Calculations on Ag on Ti's site in tetragonal SrTiO3 in I4/mcm (charge -1, spin 1, about C1 symmetry, nucleus: Ag with 6 O at 2.07 to 2.09 Å, part of the defect and with the most spin) with DD-PBE0 on HSE06 geometries (remark: transition-metal guests' couplings missed their lab check; some of the distortion may be the host's own; the orbital term is left out, and may be large) yield a ¹⁰⁷Ag dipolar hyperfine coupling T (A_∥ = a_iso + 2T) of 0.29 MHz.